First-principles data

PtNi7 intermetallic in P-6m2 was studied in MACE-MPA-0 (machine-learned potential), where its lowest optical phonon at the zone centre (negative if imaginary) equals 101.4 cm⁻¹.
Rh2Zn3Pt3 intermetallic in C222 was studied in PBEsol, where its lowest optical phonon at the zone centre (negative if imaginary) equals 67.64 cm⁻¹.